triclinic bismuth tantalate, antimony dopant on a bismuth site (site 2 of 2), 1 in every 4 substituted by DFT-PBEsol -> substitution energy 0.3 eV